CuBS2 (space group I-42d), Be on B's site, in the growth that favours it most
functional: r²SCAN with HSE06 band edges
E_form (EF at midgap): -0.31 eV

Zn2CdS3 (space group Cc), V_{Zn}, Wyckoff position 4a at (0.0, 0.25, 0.5), chemical potentials most favourable to the defect
functional: r²SCAN with HSE06 band edges
E_form (EF at midgap): 1.63 eV